crystal  space group  case  theory  remark  result  experiment
Ge3Si  R3m, #160  -1% (0001) biaxial strain  GLLB-SC  -  calculated minimum direct band gap 0.787 eV  -
sodium rhenium chloride NaReCl6  R-3, #148  -  GGA-PBEsol  -  total magnetic moment per atom 0.25 μ_B/atom  -
AlBNP  Pmm2, #25  -2% (010) biaxial strain  r²SCAN  -  longest Al–neighbour distance in the first coordination sphere 1.907 Å; strain component in the direction normal to (010) 1.896 %  -
rhombohedral selenium  R-3, #148  external pressure of 4 GPa  HSE06+D3  -  cell length a 10.87 Å; cell parameter along the c axis 4.101 Å; mass density 5.628 g/cm3; mean NN distance 2.349 Å; distance from selenium to the closest atom in its first coordination shell 2.349 Å; longest Se–neighbour distance in the first coordination sphere 2.349 Å  Se (rhombohedral Se6 (cyclohexaselenium), R-3) at ambient pressure: density = 4.71 g/cm³ (293 K, X-ray density, X-ray diffraction); Se (rhombohedral, R-3) at ambient pressure: a = 11.4 Å (X-ray diffraction)
gold tungsten sulfide Au2WS4  I-42m, #121  -  LDA  -  effective mass of electrons 0.32 m_e  -
intermetallic LaIrZn  P-6m2, #187  +2.4% [1-100] uniaxial strain, lateral dimensions fixed  PET-MAD-S 1.6 (machine-learned potential)  -  lowest zone-center optical phonon frequency (negative if imaginary) 55.97 cm^-1  -
Zr2CoIr3In2  C222  +2% biaxial strain in the (010) plane  GGA-PBEsol  without LO-TO splitting  maximum zone-center phonon frequency (no LO-TO splitting) 241 cm^-1  -
potassium thallium telluride KTlTe2  I4/mcm, #140  -  r²SCAN  -  direction-averaged hole mass m_h (harmonic mean) 0.640 m_e  -